Simulation summary

| compound | case | theory | result |
|---|---|---|---|
| ZnF2(110) with a single extra ZnF2 formula unit | added Zn atom (originally bonded to 5 F) carrying 2 Br (the surface has 2 F fewer), 1.65 nm² cell | r2SCAN+rVV10 | q_Bader(Zn) 1.25 e; total Bader charge on the ligands -1.00 e; outward movement of the Zn atom 0.16 Å; shortest Zn–surface bond length 2.08 Å; number of unbroken bonds between the Zn atom and the surface 3 |
| stibnite (antimony trisulfide) | point defect Zn_i | r2SCAN+rVV10 | net atomic charge of Zn from Bader analysis, defect charge state +2 0.96 e; net atomic charge of Zn from Bader analysis, defect charge state 0 0.75 e |